Calculated properties

Calculations on the inversion domain boundary of the type IDB* on (10-10) in hexagonal GaN (P6₃mc) with DFT (r2SCAN) yield an excess volume per unit fault area, ΔV/A of 0.044 Å.
Calculations on the coherent twin boundary on (111) in cubic AlSb (F4̄3m) (a rotation twin, with 10×10²⁰ free electrons per cm³) with DFT (r2SCAN) yield an excess volume per unit fault area, ΔV/A of 0.00 Å.
With DFT (r2SCAN), we obtain for the intrinsic stacking fault on (111) in cubic Al (Fm3̄m) (under 3% compressive strain along the plane's normal, counting the work against that constant stress) (remark: rough) an excess volume per unit fault area, ΔV/A of 0.04 Å.
Calculations on the complex stacking fault on (111) in Cu3Pt (Pm-3m) (with a shift of 1/6[11-2]) with DFT (r2SCAN) (remark: rough) yield an excess volume per unit fault area, ΔV/A of 0.02 Å.
Calculations on the I2 stacking fault on (0001) in hexagonal Ti (P6₃/mmc) (under 3% tensile strain along the plane's normal, counting the work against that constant stress) with DFT (r2SCAN) (remark: rough) yield an excess volume per unit fault area, ΔV/A of 0.08 Å.
With DFT (r2SCAN), we obtain for the (111) intrinsic stacking fault in a random fcc Ag₀.₉₁₇Cu₀.₀₈₃ alloy (without segregation) (remark: rough) an out-of-plane expansion at the fault of 0.04 Å.
Calculations on the twin lamella three spacings thick on (111) in cubic GaSb (F4̄3m) (both faces together) with DFT (r2SCAN) yield an excess volume per unit fault area, ΔV/A of 0.025 Å and an electron potential-energy step across the fault, towards the cation face of -0.017 eV.
Calculations on the I1 stacking fault on (0001) in hexagonal AlN (P6₃mc) (with 10×10²⁰ free electrons per cm³) with DFT (r2SCAN) yield an excess volume per unit fault area, ΔV/A of -0.001 Å.